According to r2SCAN+rVV10, a Bi$_{2}$InS$_{4}$(0001) slab (space group #166) has an E$_{vac}$ − E$_{F}$ of 5.02 eV.

According to Boltzmann equation in r2SCAN+U+rVV10, with V's mass set to 24.3, Mg$_{2}$VCl$_{6}$ (space group #12) (temperature: 300, mass of: V, mass: 24.3) (remark: without scattering by spins) has a phonon thermal conductivity in the c direction at 300 K from the BTE with r2SCAN+U force constants and an artificial mass for one element of 4.56 W m⁻¹ K⁻¹.

At the DFT (r2SCAN) level, ordered Hf$_{0.5}$Ti$_{1.5}$N (space group #38) shows a cell volume per atom of 13.1 Å^3/atom.

At the DFT (r2SCAN) level, an Y$_{12}$Ni$_{6}$Zn(111) slab (space group #204) shows an E$_{vac}$ − E$_{F}$ of 3.33 eV.

According to r2SCAN+rVV10, a LiAgCl$_{4}$(110) slab (space group #15) has a surface energy per unit area of 0.23 J m⁻².

At the r2SCAN with independent particles and HSE06's gap level, BaZnOS (barium zinc oxysulfide) (space group #63) (gap: HSE06, wavelength: 589, thickness: 500) shows a polarization anisotropy of the absorption onset of 0.41 eV, an optical absorption coefficient α at 589 nm of 0.00 per μm, a theoretical maximum solar cell efficiency for a film 500 nm thick of 0.2 %, an ε$_{∞}$ (IPA) of 4.57 and a reciprocal dispersive power of 23.2.

At the Boltzmann equation in r2SCAN level, Mg$_{2}$SnGeP$_{4}$ (space group #82) shows a relative coherence contribution to the lattice thermal conductivity at 300 K (BTE, r2SCAN) of 0.57 %, a r2SCAN Boltzmann-transport lattice thermal conductivity anisotropy (highest/lowest direction) at 300 K of 1.09, a r2SCAN phonon thermal conductivity κ$_{ph}$ in the direction of poorest heat conduction at 300 K of 17.7 W m⁻¹ K⁻¹, a mean phonon Γ/ω at 300 K (r2SCAN BTE) of 0.72 % and an average lattice thermal conductivity at 300 K from the Boltzmann transport equation with r2SCAN of 18.29 W m⁻¹ K⁻¹.

At the r2SCANh level, Sc$_{2}$TeO$_{6}$ (scandium tellurate) (space group #150) shows a low-frequency dielectric constant of 13.7.

According to DFT (r2SCAN), a GaSi$_{3}$C$_{3}$N(010) slab (space group #6) has a surface energy per unit area of 2.69 J m⁻².

According to DFT (r2SCAN), Ta$_{4}$Ga$_{2}$C (space group #55) has an enthalpy of formation of -0.38 eV per atom.

At the r2SCAN+rVV10 level, Ca5In2As6 (space group Pbam) shows an enthalpy of formation of -1.12 eV per atom.

At the DFT (r2SCAN) level, a CuAl2-type iron hemiboride(112) slab shows an E$_{vac}$ − E$_{F}$ of 4.02 eV. In experiments on Fe2B (I4/mcm), the work function is 3.3 eV.